Calculated properties

Task: estimate the HSE06 hybrid DFT result for tetragonal Zr5VRu4 (space group No. 123) (remark: not the ground state; doubtful).
Answer: calculated band gap 0.0 eV

Task: estimate the HSE06 hybrid DFT result for a (100) slab of tetragonal Ag2CuSnSe4 (space group No. 121) (film thickness 8.5 Å).
Answer: calculated band gap 0.0 eV

Task: estimate the GAM result for a (11-20) film of RuCo2PtAl4 (approximately 8 Å thick, {110} in cubic notation, with gallium replacing the outermost aluminum).
Answer: calculated band gap 0.0 eV

Task: estimate the DFT-LDA result for cubic TiAgCuAl (space group No. 216).
Answer: calculated band gap 0.0 eV

Task: estimate the HSE06 hybrid DFT result for a (101) slab of tetragonal Nb2MoGa2 (space group No. 127) (film thickness 10.9 Å).
Answer: calculated band gap 0.0 eV

Task: estimate the PBEsol+D3 result for tetragonal GaBSi4P2 (space group No. 82) (remark: doubtful: the gap is so narrow that the bands may be crossed or inverted).
Answer: calculated band gap 0.1 eV

Task: estimate the sX-LDA result for the (100) surface of Sr4SbBr5 (space group C2/m) (9.2 Å film).
Answer: calculated band gap 1.9 eV

Q: What does mBEEF give for a (100) slab of tetragonal MoIr2Co (space group No. 139) (film thickness 7.6 Å)?
A: The calculated band gap is 0.0 eV.